Simulation summary

Formula; Space group; Method; Remark; Static relative permittivity
AgGaOS; No. 14; r2SCAN meta-GGA; has imaginary modes; 9.6
bismuth chromium oxide (Bi2CrO6); No. 41; r2SCAN meta-GGA; -; 72.2